According to r2SCAN+D3(BJ)-ATM+SOC, In$_7$P$_4$Sb$_3$ in R3m (remark: doubtful: it includes the strain energy of another functional's geometry) has an E$_{form}$ of -0.2 eV atom⁻¹.